First-principles data

[rev-vdW-DF2] Al(CH3CH(CH2)CH3)2(acac) adsorbed on Al/Ru-terminated RuAl(110), acac: acetylacetonate: longest C-H bond length within the adsorbate = 1.20 Å, longest Al-O bond length within the adsorbate = 1.86 Å, C-O bond length within the adsorbate = 1.44 Å